Computed values

Within GGA-PBEsol, rhombohedral AgZrS$_{2}$ [#160] is found to have an electronic density of states near the Fermi level (within about 0.2 eV) of 0.416 states/eV per atom and a ⟨v$_{F}$⟩ of 4.584 10⁵ m/s.